DFT results

r²SCAN+rVV10 run on fluorinated monoclinic ZrO2(-111), with 18.0 F per nm², reaction Zr(PMe3)* + 4 F* → Zr vacancy + ZrF4(PMe3)(g) at a top Zr atom (originally bonded to 6 F; already out on the surface, 6.4 Å from its lattice site), in a rebuilt form of the surface, 1.33 nm² cell (remark: not checked against measurements; a state may be metastable; the surface has many rebuilt forms, and lower ones may exist; the surface is metastable, as it has a lower form) finished: E_des(etch product) = 3.28 eV
RPBE//r²SCAN+rVV10 run on α-AlF3(01-12) at its fivefold site, reaction Al(acnac)3* → Al vacancy + Al(acnac)3(g) (acnac = 4-iminopent-2-en-2-olate) at a top Al atom (originally bonded to 5 F), 1.92 nm² cell (remark: not checked against measurements; a state may be metastable) finished: E_des(etch product) = 0.07 eV